DFT results

ZrAuF$_6$ in No. 2
functional: r2SCAN+rVV10
average Bader volume per Au atom: 19.0 Å3
average Bader volume per Zr atom: 9.9 Å3
average Bader volume per F atom: 14.9 Å3

CuBiSrOSe$_2$ in No. 11
functional: r2SCAN
average Bader volume per Sr atom: 18.2 Å3
average Bader volume per Bi atom: 23.1 Å3
average Bader volume per Cu atom: 14.3 Å3
average Bader volume per O atom: 15.5 Å3
average Bader volume per Se atom: 30.2 Å3

AlGaCuIr in No. 67
functional: r2SCAN
average Bader volume per Ir atom: 22.9 Å3
average Bader volume per Cu atom: 13.6 Å3
average Bader volume per Ga atom: 11.7 Å3
average Bader volume per Al atom: 5.5 Å3

W$_5$As$_4$ in No. 87
functional: r2SCAN
average Bader volume per W atom: 15.2 Å3
average Bader volume per As atom: 19.1 Å3

Co$_2$Sr$_3$O$_6$ in No. 5
functional: r2SCAN+U
average Bader volume per Sr atom: 16.0 Å3
average Bader volume per Co atom: 9.3 Å3
average Bader volume per O atom: 13.4 Å3

lutetium oxide bromide (LuOBr) in No. 166
functional: r2SCAN+rVV10
average Bader volume per Lu atom: 12.4 Å3
average Bader volume per O atom: 13.6 Å3
average Bader volume per Br atom: 32.9 Å3

In$_4$Hf$_3$ in No. 127
functional: r2SCAN
average Bader volume per Hf atom: 19.3 Å3
average Bader volume per In atom: 26.2 Å3

Bi$_3$Ba$_6$Sb in No. 14
functional: r2SCAN+rVV10
average Bader volume per Ba atom: 35.8 Å3
average Bader volume per Bi atom: 71.1 Å3
average Bader volume per Sb atom: 63.1 Å3

HgPd$_6$Th in No. 123
functional: r2SCAN
average Bader volume per Th atom: 18.3 Å3
average Bader volume per Pd atom: 17.0 Å3
average Bader volume per Hg atom: 18.2 Å3

Pd$_2$Rh$_3$Nb$_3$ in No. 71
functional: r2SCAN
average Bader volume per Nb atom: 13.2 Å3
average Bader volume per Rh atom: 17.0 Å3
average Bader volume per Pd atom: 16.0 Å3

Zn$_3$Au$_9$Mg$_2$ in No. 21
functional: r2SCAN
average Bader volume per Mg atom: 6.7 Å3
average Bader volume per Au atom: 22.2 Å3
average Bader volume per Zn atom: 11.4 Å3

PdNi$_3$Zr$_2$HfAs$_4$ in No. 6
functional: r2SCAN
average Bader volume per Hf atom: 13.5 Å3
average Bader volume per Zr atom: 13.8 Å3
average Bader volume per Ni atom: 13.1 Å3
average Bader volume per Pd atom: 19.0 Å3
average Bader volume per As atom: 21.0 Å3

IrCl4F6 in #14
functional: r2SCAN+rVV10
average Bader volume per Ir atom: 10.2 Å3
average Bader volume per Cl atom: 25.7 Å3
average Bader volume per F atom: 14.4 Å3

Pt$_7$Nd$_3$Sb$_4$ in No. 12
functional: r2SCAN
average Bader volume per Nd atom: 18.7 Å3
average Bader volume per Pt atom: 21.9 Å3
average Bader volume per Sb atom: 20.9 Å3

UBi$_6$O$_{12}$ in No. 148
functional: r2SCAN
average Bader volume per Bi atom: 19.7 Å3
average Bader volume per U atom: 14.3 Å3
average Bader volume per O atom: 15.0 Å3

Sn$_4$Ag$_3$PdBa$_2$ in No. 115
functional: r2SCAN
average Bader volume per Ba atom: 27.7 Å3
average Bader volume per Pd atom: 24.4 Å3
average Bader volume per Ag atom: 24.4 Å3
average Bader volume per Sn atom: 27.6 Å3

Fe$_3$CaN$_3$ in No. 11
functional: r2SCAN
average Bader volume per Ca atom: 11.5 Å3
average Bader volume per Fe atom: 10.4 Å3
average Bader volume per N atom: 13.0 Å3

KTl2SbF6 in P21/c
functional: r2SCAN
average Bader volume per K atom: 19.3 Å3
average Bader volume per Tl atom: 31.1 Å3
average Bader volume per Sb atom: 15.3 Å3
average Bader volume per F atom: 17.0 Å3

MnK$_3$H$_5$ in No. 140
functional: r2SCAN
average Bader volume per K atom: 22.5 Å3
average Bader volume per Mn atom: 18.3 Å3
average Bader volume per H atom: 15.8 Å3

Rh$_4$Sr$_3$Sb$_4$ in No. 71
functional: r2SCAN
average Bader volume per Sr atom: 19.1 Å3
average Bader volume per Rh atom: 24.5 Å3
average Bader volume per Sb atom: 28.2 Å3

Cs2IrAgH6 in P-3m1
functional: r2SCAN
average Bader volume per Cs atom: 39.8 Å3
average Bader volume per Ir atom: 18.9 Å3
average Bader volume per Ag atom: 23.8 Å3
average Bader volume per H atom: 9.7 Å3

gallium bismide (GaBi) in No. 63
functional: r2SCAN+rVV10
average Bader volume per Ga atom: 20.0 Å3
average Bader volume per Bi atom: 31.5 Å3

Cr$_8$Nb$_3$Si$_8$ in No. 62
functional: r2SCAN
average Bader volume per Nb atom: 13.7 Å3
average Bader volume per Cr atom: 10.9 Å3
average Bader volume per Si atom: 15.6 Å3

C12H16ClCuN4O5 in P-1
functional: r2SCAN+rVV10
average Bader volume per N atom: 11.1 Å3
average Bader volume per H atom: 6.3 Å3
average Bader volume per Cu atom: 13.6 Å3
average Bader volume per C atom: 9.8 Å3
average Bader volume per O atom: 17.3 Å3
average Bader volume per Cl atom: 5.5 Å3

Nb3GaN in Cmcm
functional: r2SCAN
average Bader volume per Nb atom: 14.9 Å3
average Bader volume per Ga atom: 17.6 Å3
average Bader volume per N atom: 10.2 Å3

PaMn$_2$F$_{11}$ in No. 15
functional: r2SCAN+U
average Bader volume per Mn atom: 7.8 Å3
average Bader volume per Pa atom: 14.6 Å3
average Bader volume per F atom: 13.8 Å3

ScLa$_2$Rb$_3$Te$_6$ in No. 12
functional: r2SCAN+rVV10
average Bader volume per Rb atom: 30.1 Å3
average Bader volume per La atom: 23.8 Å3
average Bader volume per Sc atom: 12.5 Å3
average Bader volume per Te atom: 51.4 Å3

Cu$_3$AsO$_4$ in No. 215
functional: r2SCAN
average Bader volume per Cu atom: 13.1 Å3
average Bader volume per As atom: 8.0 Å3
average Bader volume per O atom: 12.1 Å3

Bi$_3$SnPd$_{12}$ in No. 123
functional: r2SCAN
average Bader volume per Pd atom: 16.6 Å3
average Bader volume per Sn atom: 15.7 Å3
average Bader volume per Bi atom: 18.9 Å3

Co$_5$V$_4$As$_5$ in No. 82
functional: r2SCAN
average Bader volume per V atom: 10.0 Å3
average Bader volume per Co atom: 12.8 Å3
average Bader volume per As atom: 19.3 Å3

Ga$_2$Cu$_2$MgY in No. 164
functional: r2SCAN
average Bader volume per Y atom: 16.5 Å3
average Bader volume per Mg atom: 5.7 Å3
average Bader volume per Cu atom: 19.3 Å3
average Bader volume per Ga atom: 21.7 Å3

Al$_6$AgCa$_2$ in No. 12
functional: r2SCAN
average Bader volume per Ca atom: 14.5 Å3
average Bader volume per Ag atom: 29.6 Å3
average Bader volume per Al atom: 20.6 Å3